Simulation summary

hybrid DFT (HSE06) gives the nickel adatom defect on an unsupported 2H-WS2 monolayer with 4% in-plane biaxial tensile strain (remark: not checked against measurements) a binding energy of the free neutral atom to the sheet (positive if bound) of 1.80 eV.

DFT (r2SCAN) gives an O atom (bonded to 2 Ga and 1 Zn; 2.85 Å from the defect) at an O vacancy (charge 0; the missing O was bonded to 2 Ga and 1 Zn; nearest metals Ga at 1.4 Å, Ga at 1.6 Å, Zn at 2.3 Å, Ga at 2.8 Å and Ga at 3.2 Å) in amorphous Ga-Zn oxide (Ga:Zn = 5:1) (remark: such values missed their lab check; a learned potential made the glass) a ¹⁷O NMR quadrupolar coupling parameter C_Q of 5.39 MHz and an EFG asymmetry parameter η of 0.69.

HISS + one-dimensional multiphonon theory with HSE06 coupling gives an Ir dopant on a Ge site (Ir_Ge) in rutile GeO2 [P4_2/mnm, #136] (net magnetization 2 μB (q = +1), 1 μB (q = 0)) (remark: other routes probably dominate; depends on where the coupling is taken; such values missed their lab check badly, and real capture can be far faster) a hole-capture cross section of the 0 charge state at room temperature, direct multiphonon process of 1.1e-21 cm².

HISS gives an In dangling bond (backed by two P and one O) with added F near the interface of Al2O3 on In-terminated InP(001) (0.4 Å into the InP from interface 1, the upper cation-terminated (001) face of InP against Al2O3) (remark: one site in one model; the site was built around H, so may be tight; a lower structure may be missing; the passivant also bonds to other atoms; not checked against measurements) a detachment energy of fluorine as a free atom, with the charge state staying at 0 of 5.18 eV and an E_b vs. free F atom (E_F = E_c of InP, > 0 if bound) of 5.18 eV.

r²SCAN with HSE06 band edges gives a Li interstitial defect (Li_i) in tetragonal InAlP2 [P-4m2, #115] (best-case growth conditions for incorporation, μ_Li = -0.98 eV with the elemental standard state as zero) (remark: a lower state may be missing; not checked against measurements) a formation energy at the VBM for charge state +1 of -0.70 eV and a formation energy with the Fermi level at midgap of 0.44 eV.

PBEsol with a finer k-mesh on r²SCAN+rVV10 geometries gives a wurtzite Al0.67Sc0.33N(0001) capacitor with Ru(0001) electrodes under short-circuit boundary conditions (8 cation planes thick, ordered alloy with zigzag chains of the rarer cation, hcp Ru strained to fit the film, abrupt single-domain model, with 2/3 N added for each outermost cation at its top interface, polarized toward the top interface) (remark: the same calculation in HSE06 missed its lab check) an electron Schottky barrier height with polarization pointing away from the interface of 1.15 eV, a conduction-band offset from the electrode Fermi level (P toward the interface) of 1.80 eV, a Φ_p (P pointing away from the interface) of 1.69 eV and a hole injection barrier at the electrode to which the polarization points of 1.05 eV.

r²SCAN+rVV10 predicts that the reaction Y-O + NH3 → Y-NH2 + H-O of one molecule with one Y-O bond in non-crystalline Y2O3 (lowest value found among bonds of this type) (remark: this method missed its lab check on reaction energies; a learned potential made the glass; the search is unsure in glasses with a metal; includes a lasting rearrangement of the glass) has a product-state energy with the free molecule plus empty glass as the zero of energy (negative = more stable) of -0.62 eV.

RPBE on r²SCAN geometries gives vacancy-assisted Ta migration in cubic OsAl [Pm-3m, #221] (starting from Ta_Os + V_Os, lowest-energy pair with Ta moved to the Al site) (remark: not checked against measurements; an upper bound; activation energies built on it missed their lab check) a migration barrier in all three dimensions of 3.36 eV and a maximum saddle-point energy of the dopant-moving jumps, with the lowest dopant–vacancy pair as zero of 2.23 eV.